{"compound": "Zn2Ga9Al", "space_group": "P4/mmm", "method": "DFT-r2SCAN", "450 nm reflectance [%]": 92, "550 nm reflectance [%]": 92, "633 nm reflectance [%]": 89, "650 nm reflectance [%]": 90}
{"compound": "RbAgGa2Br8", "space_group": "P-3", "method": "r²SCAN+rVV10 shifted to the HSE06 gap", "photon energy at which the direct absorption coefficient reaches 1 μm⁻¹ [eV]": 4.31, "computed excess of the optical onset over the energy gap [eV]": 0.57, "photon energy at which the direct absorption coefficient reaches 10 μm⁻¹ [eV]": 4.65, "direct absorption coefficient at 589 nm [per μm]": 0.00, "limiting efficiency of a 0.5-micrometre-thick solar cell based on the direct absorption spectrum [%]": 0.0}
{"compound": "TaMoO4", "space_group": "I4_1md", "method": "r²SCAN+U", "mean Bader effective charge QB of Ta [e]": 2.93, "mean Bader effective charge QB of Mo [e]": 2.06, "mean Bader effective charge QB of O [e]": -1.25}
{"compound": "Ca2PtZn2", "space_group": "C2/c", "method": "DFT-r2SCAN", "400–700 nm absorption cross section per volume of a sphere in water in the small-particle limit [μm²/μm³]": 31, "700–1350 nm absorption cross section per volume of a sphere in water in the small-particle limit [μm²/μm³]": 5.1}